(001)-oriented Ca3PbSe4 surface (I4/mmm)
functional: r2SCAN+rVV10
specific surface energy: 0.50 J/m^2